{"compound": "gaseous FeBr⁺", "system": "quintet, cation of: iron monobromide", "method": "ωB97X-D3(BJ)", "interatomic distance d(Fe-Br) [Å]": 2.186}
{"compound": "surface reaction SiH₃N(C(CH₃)(NCH(CH₃)₂))(CH(CH₃)₂)(ads) → iPr-amd(ads) + SiH₃(ads) on NiSi₂(111) with Si termination", "system": "iPr-amd: N,N'-diisopropylacetamidinate", "method": "rev-vdW-DF2", "remark": "not checked against measurements", "reaction energy relative to isolated adsorbed species, without coadsorbate interactions [eV]": -1.09}
{"compound": "bixbyite indium(III) oxide", "space_group": "Ia3̄", "system": "Mg_In-Va_In, in the lowest form on its migration path", "method": "DFT (PBEsol)", "remark": "the pair may not be bound; a rival form or path lies close; not checked against measurements", "V_rel (q = -4, EF = VBM) [Å^3]": 6.5, "defect relaxation volume in charge state -4 at EF = E_CBM [Å^3]": -14.7}
{"compound": "bare Cu(100) substrate", "system": "ordered monolayer of the alkyne C10H18 (R-C≡CH → RCC* + ½ H2, R = octyl), 3.94 molecules per nm², 1 per cell", "method": "BEEF-vdW on rev-vdW-DF2 geometries", "remark": "not checked against measurements", "SAM formation energy per molecule vs the unfunctionalized surface and gas-phase precursor (negative if exothermic) [eV]": -0.99, "substrate work function before coating [eV]": 4.77}
{"compound": "adsorbed SiH₃CH₃ on the silicon-terminated (210) surface of HfSi (indexed with b < c < a)", "method": "detailed balance with unit sticking on r2SCAN+rVV10//rev-vdW-DF2", "remark": "the same calculation in rev-vdW-DF2 missed its lab check on binding energies", "log10(kd/s⁻¹) for desorption at 200 °C": 2.7, "log10(kd/s⁻¹) for desorption at 300 °C": 5.1, "log10(kd/s⁻¹) for desorption at 400 °C": 6.8}
{"compound": "IGZO", "space_group": "P2/m", "system": "point defect Se_O, Ga and Zn ordered in rows, charge +3, spin 1/2, on the O site with 1 Ga and 3 In at a mean 2.15 Å, about C1 symmetry, nucleus: Zn with 4 O at 1.94 to 2.15 Å, 2.92 Å from the atom with the most spin", "method": "PBEsol on HSE06 geometries", "remark": "this charge is never the stable one", "CQ(⁶⁷Zn) [MHz]": 33.4, "site spin magnetisation (Voronoi-cell integration) [electrons]": 0.003}
{"compound": "a single Ir adatom on Mo(110)", "method": "r2SCAN+rVV10", "remark": "this method missed its lab check on metal adatoms", "Ead, free-atom reference (negative for exothermic adsorption) [eV]": -7.435}
{"compound": "gaseous (diethylamino)silane (SiH3(NEt2))", "system": "C atom (bonded to 2 H, N and C; one of 2 alike), isolated molecule", "method": "r2SCAN ΔSCF on r2SCAN+rVV10 geometries", "C 1s photoelectron peak position on a vacuum-referenced binding-energy scale calibrated with one experimental line [eV]": 291.38, "C 1s BE shift from C with 4 bonded H neighbors in CH₄ vapor [eV]": 0.54, "initial-state part of BE(C 1s) − BE(1s of C bonded to 4 H in CH₄ gas) [eV]": 1.38, "final-state effect on the C 1s core-electron binding energy shift from C bonded to 4 H in gaseous CH₄ [eV]": -0.84}
{"compound": "aqueous cleavage of the Si-N bond of SiF3-N(SiH3)2 (a cluster model of silicon nitride) by water (helped by NH4⁺)", "system": "3 further explicit waters, etchant at 1 mol/L, associative path", "method": "PBE0-D3(BJ)/SMD//B3LYP-D4", "remark": "this method missed its lab check", "ΔG(isolated reactants → Si–N cleavage TS4) at 25 °C [kJ mol⁻¹]": 24.0, "ΔG of the product complex vs. separated reactants (25 °C) [kJ mol⁻¹]": -14.9}
{"compound": "Ca₂Au₂Pb", "space_group": "P4/mbm", "system": "r2SCAN structure", "method": "r2SCAN + Boltzmann transport with a constant mean free path", "remark": "this method missed its lab check; the mean Hall coefficient's sign depends on the scattering that is assumed; the bands' parts of the mean Hall coefficient nearly cancel, so unequal scattering could change even its sign", "ordinary Hall coefficient for B ∥ a and ωcτ ≪ 1 at 295 K (RH < 0 for electrons) [×10⁻¹⁰ m³/C]": -0.813, "low-field ordinary Hall coeff. (295 K, B ∥ c, n-type negative) [×10⁻¹⁰ m³/C]": -0.699, "directional mean of the ordinary Hall coefficient for ωcτ ≪ 1 at 295 K (RH < 0 for electrons) [×10⁻¹⁰ m³/C]": -0.775}
{"compound": "otherwise adsorbate-free Si(001)-(2×1)", "system": "reaction Br* + H* → HBr(g) (recombinative desorption) at the two atoms of one dimer (Ge-Br and Ge-H), 2.36 nm² cell", "method": "HSE06-D3(BJ)//r2SCAN+rVV10", "remark": "not checked against measurements", "reaction energy with products at infinite separation [eV]": 2.17, "energy change of reaction up to the adsorbed products [eV]": 1.70, "E_des (product) [eV]": 0.47}
{"compound": "(0001) surface of β-Si₃N₄ with 6.0 OH and 6.0 NH groups per square nanometre", "system": "reaction O-H* + RuO4 → O-RuO3(OH)*, 1.50 nm² cell", "method": "optB88-vdW//r2SCAN+rVV10", "remark": "not checked against measurements; the slab has a lower form", "E(adsorbed products) − E(separated reactants), with the surface annealed [eV]": 0.46}
{"compound": "1T-HfS₂ (monolayer, free-standing), defect: V_Hf", "method": "r2SCAN+rVV10 + SOC", "remark": "one charge is never the lowest in HSE06 (negative U); such values missed their lab check", "(−2/−1) CTL above the VBM [eV]": 0.99, "(−2/−1) CTL below the CBM [eV]": 0.57, "charge-state transition energy E(-1/-2) on the absolute vacuum scale [eV]": -5.65}
{"compound": "(Ca, Hf) co-doped layered hexagonal GaN with 12.5% Ca and 12.5% Hf on the cation sites, layers held flat", "system": "stress-free, one quasi-random Ga36Ca6Hf6N48 cell", "method": "r2SCAN+rVV10", "effective coordination number (ECN) of N": 3.7, "mean bond distance of N to its bonded neighbours [Å]": 2.010}
{"compound": "an isolated pair of neutral V and Cr atoms", "system": "lowest electronic state found, relative to the separate atoms", "method": "scalar-relativistic r2SCAN", "remark": "not checked against measurements", "pair interaction energy at an interatomic distance of 0.5 Å [eV]": 1028.5, "pair interaction energy at an interatomic distance of 0.6 Å [eV]": 526.5, "pair interaction energy at an interatomic distance of 0.7 Å [eV]": 277.3}
{"compound": "CO2 adsorbed on bare β-Ga2O3(010)", "system": "coverage 0.73 per nm², intact", "method": "ωB97M-V//r2SCAN+rVV10", "remark": "the surface is metastable, as it has a lower form", "E_slab+ads − E_slab − E_ads,free [eV]": -1.71}
{"compound": "Mg2Cu", "space_group": "Fddd", "system": "with a the shortest axis and c the longest", "method": "r2SCAN + Boltzmann transport", "remark": "this method missed its lab check", "ρa(295 K), phonon-limited [μΩ cm]": 5.26, "phonon-limited electrical resistivity along b at 295 K [μΩ cm]": 6.65, "c-axis phonon-limited resistivity at 295 K [μΩ cm]": 7.38, "ρph,avg at 295 K (average over directions) [μΩ cm]": 6.30}
{"compound": "hydroxylated monoclinic ZrO2(-111), with 4.5 bridging OH per nm²", "system": "reaction C2H5O* → C2H4 + O* + H* at a full inhibitor layer of ethanol (bound by EtOH + OH* → C2H5O* + H2O; 4.5 per nm²), 1.33 nm² cell", "method": "ωB97M-V//r2SCAN+rVV10", "remark": "r2SCAN+rVV10 missed its lab check on layers' densities and losses", "activation energy [eV]": 1.76, "reaction energy excluding product desorption [eV]": 0.89, "reaction energy with products at infinite separation [eV]": 1.32, "byproduct desorption energy, E_des [eV]": 0.43}
{"compound": "prereaction complex for the ligand exchange Si(OCH₃)₄(g) + BH₃(g) → SiH(OCH₃)₃(g) + BH₂OCH₃(g)", "system": "singlet", "method": "ωB97X-D3(BJ)", "Si-O bond length (bond that breaks during the reaction) [Å]": 1.68, "Mayer bond order (MBO) of the Si–O bond cleaved during the reaction": 0.93, "B-H bond length (bond that breaks during the reaction) [Å]": 1.21, "Mayer bond order (MBO) of the B–H bond cleaved during the reaction": 0.94, "d(Si–H) for the bond formed by the reaction [Å]": 2.68, "Mayer bond order (MBO) of the Si–H bond created during the reaction": 0.03}
{"compound": "F on O's site in amorphous In-Ga-Zn oxide (In:Ga:Zn = 2:2:1)", "system": "at an O site originally bonded to In at 2.04 Å, In at 2.06 Å, In at 2.07 Å, Fermi level at the conduction band minimum, against ½F2 and ½O2", "method": "r2SCAN meta-GGA", "remark": "a learned potential made the glass; not checked against measurements; one site in one model; in a larger cell the conduction band may take its electrons", "formation energy of the defect in the -1 charge state [eV]": 0.68}
{"compound": "amorphous phase of In-Ga-Zn-O with 3:1:2 cation stoichiometry", "system": "defect-free, quenched sample 4", "method": "HSE06 ΔSCF on r2SCAN geometries", "remark": "such values missed their lab check; a learned potential made the glass", "offset of the average oxygen 1s minus indium 3d binding-energy difference from the crystalline In₂O₃ value [eV]": 0.02, "change in the average O 1s − Ga 2p binding energy difference relative to crystalline β-Ga₂O₃ [eV]": -0.30, "offset of the average oxygen 1s minus zinc 2p binding-energy difference from the crystalline ZnO value [eV]": -0.38}
{"compound": "wurtzite ZnO with Sr on 8.33% of the cation sites", "system": "stress-free, one quasi-random Zn44Sr4O48 cell", "method": "HSE06 hybrid DFT", "remark": "this method missed its lab check", "calculated band-gap energy (counting any defect levels) [eV]": 2.68}
{"compound": "ruthenium metal", "space_group": "P6₃/mmc", "system": "Zn replacing Ru at the I2 fault, (0001) plane,", "method": "r2SCAN meta-GGA", "remark": "this method missed its lab check; the reference site may not be converged", "change in fault energy per 1% of sites, estimated for a dilute random solid solution [mJ/m²]": -24.7}
{"compound": "wurtzite CoO(0001) with 5.7 bridging OH per nm² (a model of cobalt's native oxide)", "system": "MoCl5 adsorbed, 1.40 nm² cell", "method": "rev-vdW-DF2//r2SCAN+rVV10", "remark": "not checked against measurements; includes a rearrangement of the surface; this method nearly closes the oxide's gap", "molecular adsorption energy (negative if bound) [eV]": -4.07}
{"compound": "pristine (100) surface of TiN", "system": "reaction MoOCl4 → MoOCl3* + Cl* at a full inhibitor layer of pyridine (bound by pyridine → C5H4N* + ½ H2; 4.5 per nm²), 1.78 nm² cell, gas at 10 Pa", "method": "transition-state theory on rev-vdW-DF2//r2SCAN+rVV10", "remark": "not checked against measurements; a product has no bond to the surface, and might desorb; each molecule is taken to wait as the bound ion; its electronic state is in doubt; the adsorbed precursor is ionized, so this holds only at about one per cell; the product can fall back, so it assumes a further step that takes 1 s; with estimated vibrations", "log10(net TOF / s⁻¹) at 250 °C, without competing reactions": -4.3, "log10(net TOF / s⁻¹) at 400 °C, without competing reactions": -3.7, "log10(net TOF / s⁻¹) at 550 °C, without competing reactions": -3.5}
{"compound": "Ca₅Au₄", "space_group": "P2₁/c", "system": "r2SCAN structure, axes c < a < b", "method": "HSE06 + Boltzmann transport with a constant relaxation time", "remark": "the same calculation in r2SCAN missed its lab check on Hall coefficients for a constant mean free path", "directional mean of the ordinary Hall coefficient for ωcτ ≪ 1 at 295 K (RH < 0 for electrons) [×10⁻¹⁰ m³/C]": -2.43}
{"compound": "Fe single atom on pristine 1T-phase HfSe₂ monolayer, free-standing", "system": "where it lands", "method": "r2SCAN+rVV10", "Bader effective charge of Fe, positive for electron loss [e]": 0.42, "Hirshfeld atomic spin moment, Fe [μB]": 2.62, "total magnetization [μB]": 2, "shortest Fe-Se distance [Å]": 2.33, "shortest Fe-Hf distance [Å]": 2.85}
{"compound": "CH₃CCH on the Si-terminated PtSi(011) surface (axes b < a < c)", "method": "detailed balance with unit sticking on rev-vdW-DF2", "remark": "this method missed its lab check on binding energies", "log10(kd/s⁻¹) for desorption at 200 °C": -5.7, "log10(kd/s⁻¹) for desorption at 300 °C": -1.7, "log10(kd/s⁻¹) for desorption at 400 °C": 1.0}
{"compound": "gaseous PdOCl", "system": "name: chlorooxopalladium", "method": "ωB97M-V//ωB97X-D3(BJ)", "remark": "not checked against measurements", "E(neutral) − E(anion) with both at the neutral equilibrium geometry [eV]": 3.22, "adiabatic electron affinity Eea [eV]": 3.30, "vertical electron detachment energy of the anion [eV]": 3.36}
{"compound": "bare CoSi2(111), ending in a Si-Co-Si trilayer", "system": "surface Si atom (bonded to 3 Co and 3 Si, and to S of the adsorbate; level with the adsorbate-free surface's top heavy atom) beside reacted SF4 (split into FS (on Co and Si) and 3 × F (on Si)), coverage 0.91 per nm²", "method": "r2SCAN ΔSCF on r2SCAN+rVV10 geometries", "remark": "its lab check passed, but had no case like this; other products may be lower", "Si 2p3/2 core-level binding energy relative to EF (calibrated against one experimental peak) [eV]": 99.38, "Si 2p3/2 binding energy shift relative to the substrate peak [eV]": 0.00, "initial-state contribution to the Si 2p3/2 core-level shift relative to the substrate peak [eV]": 0.05, "final-state term of ΔEB(Si 2p3/2) relative to the substrate peak [eV]": -0.05}
{"compound": "a-In-Ga-O (cation ratio In:Ga = 1:5)", "system": "Ga atom (bonded to 4 O; 2.97 Å from the defect) at interstitial H (charge -1; as a hydroxyl; nearest metals Ga at 2.4 Å, Ga at 2.4 Å, In at 2.5 Å, In at 2.6 Å and Ga at 3.0 Å)", "method": "HSE06 on r2SCAN geometries", "remark": "such values missed their lab check; a learned potential made the glass; metals trap two of the electrons, and in HSE06 such forms are almost never as stable as charge +1", "⁷¹Ga quadrupolar coupling constant C_Q [MHz]": 9.8}
{"compound": "substitutional N on the O site in amorphous In-Zn-O (In:Zn = 1:3)", "system": "at an O site originally bonded to Zn at 1.97 Å, Zn at 1.99 Å, Zn at 2.06 Å, In at 2.22 Å", "method": "DD-PBE0", "remark": "a learned potential made the glass; not checked against measurements, and a related check on crystals missed; one site in one model", "V_O filling energy per ½N₂ (charge 0 vacant, -1 occupied, εF at the CBM, negative if energy is released) [eV]": -0.29, "V_O filling energy per ½N₂ (charge +2 vacant, -1 occupied, εF at the CBM, negative if energy is released) [eV]": -0.43}